Calculated properties

Within SevenNet-l3i5 (machine-learned potential), Mg3W2N6 in #139 is found to have a volume of 12.3 Å³ per atom.
BeCN2 in I-4m2 (-1% uniaxial strain along [001]) was studied in DFT-LDA, where its volume equals 9.1 Å³ per atom.